First-principles data

| Compound | Space group | Case | Functional | Remark | Result | measured |
|---|---|---|---|---|---|---|
| Co2Ni3Al3 | Amm2 | at 10 GPa | BEEF-vdW | - | magnetic moment 0.14 μB per atom | - |
| zinc-blende GaN | F-43m | +1.6% uniaxial strain along [110] | HSE06 | - | calculated smallest direct gap 2.939 eV; hole mass (harmonic mean over directions) 0.422 m_e; energy relative to the unstrained cell 2.623 meV/atom; uniaxial stress, positive in tension 4.667 GPa | unstrained GaN (wurtzite, P63mc): hole mass = 0.8 m_e; unstrained GaN (zincblende, F-43m): band gap = 3.3 eV (0 K, direct) |
| Pt5FeZn4 | No. 123 | - | r2SCAN | - | density of states within about 0.2 eV of the Fermi level 0.333 states/eV per atom; spin polarisation near the Fermi level -34.46 %; largest spin moment on one atom 3.331 μB | - |
| Co2Pd2Ni3 | No. 8 | - | MACE-MPA-0 (machine-learned potential) | - | volume 12.4 Å³ per atom | - |
| Ti5Ru3 | No. 123 | +2.4% biaxial strain in the (100) plane, other dimensions held | HSE06 | - | calculated band gap 0.00 eV | - |
| A15 Nb3Ir | - | +1% uniaxial strain along [111] | PBEsol | - | density of states within about 0.2 eV of the Fermi level 0.677 states/eV per atom; energy relative to the unstrained cell 1.125 meV/atom; uniaxial stress, positive in tension 2.252 GPa | - |
| ZrI2 | No. 164 | - | OFR2 | - | density of states within about 0.2 eV of the Fermi level 0.607 states/eV per atom; mean Fermi velocity 3.143 10⁵ m/s | - |
| W2TaS2Se2Te2 | P3m1 | - | LDA | doubtful: it includes the strain energy of another functional's geometry | formation energy -0.58 eV per atom | - |
| Sc3Al2N5 | I-4m2 | on the lattice of Sc3Ga2N5 | HSE06 | - | calculated band gap 3.22 eV | - |
| HfFeRhIn | P4/nmm | - | MACE-MPA-0 (machine-learned potential) | - | energy relative to the F-43m order -12.60 meV/atom | - |
| FeRhPd2 | No. 123 | on the lattice of FeRhNi2 | PET-OMat-S (machine-learned potential) | - | bulk modulus 428 GPa | - |
| TiAuGa | No. 187 | - | r2SCAN | - | calculated band gap 0.00 eV | - |
| P3Cl14Br | No. 87 | - | HSE06 | - | volume 28.5 Å³ per atom | - |
| MnFe15 | No. 221 | - | r2SCAN | doubtful: the run may have ended in a false, metastable or unconverged electronic or spin state | lattice constant a 5.768 Å; density 7.725 g/cm³; mean distance to the nearest neighbour 2.478 Å | - |
| CsCl-type BaO | - | - | r2SCAN | - | density 6.970 g/cm³; lattice constant a 3.318 Å | BaO (cubic, Fm-3m): density = 5.992 g/cm³ (single crystal, 298 K) |
| tetradymite-type Bi2Te2Se | No. 166 | -0.75% uniaxial strain along [1-100] | rVV10 | - | energy relative to the unstrained cell 0.301 meV/atom; uniaxial stress, positive in tension -0.375 GPa | - |
| chalcopyrite AgInS2 | I-42d | -1% uniaxial strain along [110] | HSE06 | - | electron effective mass 0.16 electron masses | - |
| CdNi2Br6 | No. 162 | - | SCAN | - | magnetic moment 0.44 μB per atom | - |
| Ni5In2 | No. 66 | - | r2SCAN+rVV10 | - | volume 13.1 Å³ per atom | - |
| Mg3Al3Si2TaO14 | P321 | - | MACE-MPA-0 (machine-learned potential) | - | lowest optical phonon at the zone centre (negative if imaginary) -139.3 cm⁻¹ | - |
| Ni2CuGa | No. 123 | - | PET-OMat-S (machine-learned potential) | - | elastic constant C44 105.2 GPa; Poisson's ratio (Hill average) 0.309; longitudinal speed of sound in a polycrystal 5.438 km/s; transverse speed of sound in a polycrystal 2.857 km/s; elastic Debye temperature 419.0 K | - |
| Ba3Te2O9 | No. 166 | - | SOGGA11-X | - | calculated smallest direct gap 3.511 eV | - |
| ordered GeSe0.5S1.5 | No. 26 | - | PBEsol | - | reflectance at 589 nm 48.90 %; extinction coefficient at 589 nm 2.114; refractive index at 193 nm 1.241; extinction coefficient at 193 nm 2.321 | - |
| Y5HfN6 | No. 12 | - | MS0 | - | density of states within about 0.4 eV of the Fermi level 0.120 states/eV per atom | - |
| ClI | No. 14 | - | HSE06+D3(BJ) | - | calculated band gap 0.00 eV | - |
| Ti3Ni4 | No. 139 | - | PBEsol | without LO-TO splitting | highest zone-center phonon 261 cm⁻¹ | - |
| ordered Ga0.6Al0.4As | No. 119 | +1.5% uniaxial strain along [100] | TPSS | - | electron effective mass 0.06 electron masses | - |
| V2W4C3N3 | P3m1 | - | r2SCAN+D3(BJ)-ATM+SOC | - | volume 9.8 Å³ per atom | - |
| TiCoIrCu | No. 93 | on the lattice of TiCoIrAl | PBEsol | - | density of states within about 0.4 eV of the Fermi level 0.852 states/eV per atom; spin polarisation near the Fermi level -30.34 %; largest spin moment on one atom 0.698 μB | - |
| PrTeCl | No. 129 | - | SevenNet-0 (machine-learned potential) | - | volume 28.2 Å³ per atom | - |
| ordered CdS0.5Se0.25Te0.25 | No. 156 | -3% uniaxial strain along [0001] | r2SCAN | - | lowest optical phonon at the zone centre (negative if imaginary) 23.38 cm⁻¹ | - |
| AsN9 | No. 148 | on the lattice of SbN9 | HSE06+D3 | - | calculated band gap 4.43 eV | - |